PdBaSb2 (Cmcm)
functional: r2SCAN
(1/ρ)(dρ/dT) at 300 K: 0.34 % per K
electrical resistivity at 77 K: 7.7 uOhm cm
resistivity of a 8 nm nanowire along the most favorable of the three axes at 300 K: 38 uOhm cm
300 K current-weighted mean free path of conduction electrons: 8.4 nm
Drude relaxation time at 300 K: 11 fs
electronic part of the thermal conductivity at 300 K derived from the electrical resistivity via the W–F law: 20 W/(m·K)

Ga2S3 (I41md)
functional: r²SCAN+rVV10 and r²SCAN
remark: signs depend on the cell's orientation
piezoelectric tensor component e15: -0.09 C/m²
piezoelectric tensor component e31: -0.13 C/m²
piezoelectric tensor component e33: 0.05 C/m²

CuInSe2 (P-4m2), at 300 K
functional: r²SCAN+rVV10
lattice contribution to the thermal conductivity along a within one grain of size 100 nm: 3.7 W/(m·K)
b-axis lattice thermal conductivity of a single 100 nm grain: 3.7 W/(m·K)
single-grain lattice thermal conductivity κ_l (c axis, 100 nm grain): 2.7 W/(m·K)

Ir3Cr (Pm-3m)
functional: r2SCAN
maximum phonon frequency: 280 cm^-1
mean phonon frequency: 166 cm^-1
Debye temperature from the first moment of the phonon density of states: 318 K
largest phonon band gap: 0 cm^-1
zero-point vibrational energy (ZPVE): 30.8 meV atom⁻¹
heat capacity per unit mass at constant volume and 298 K: 0.150 kJ/(kg K)

AlNiBi2O6 (R3)
functional: r²SCAN+U and HSE06
stiffness coefficient c15: -3.5 GPa

AlMgLa3Se7 (P63)
functional: r²SCAN+rVV10
first moment of the normalized lanthanum partial phonon density of states: 102 cm^-1
first moment of the normalized magnesium partial phonon density of states: 228 cm^-1
first moment of the normalized aluminum partial phonon density of states: 319 cm^-1
first moment of the normalized selenium partial phonon density of states: 137 cm^-1

RuFeTe4 (P2/m)
functional: HSE06
optical permittivity ε_opt: 14.9
optical refractive index: 3.86
birefringence δ: 0.583
optical reflectivity at photon energies below E_g: 0.346
electronic part of the polarisability (α_el): 26.2 Å³ per formula unit

iridium triarsenide (IrAs3) (Im-3), at 300 K
functional: r2SCAN
k_L (no isotope scattering): 25 W/(m·K)
heat capacity at constant volume (C_v): 1.98 MJ/(m³ K)
anharmonic linewidth/frequency (heat-capacity-weighted, %): 0.21
cubic-to-harmonic force ratio in percent at classical thermal displacements: 11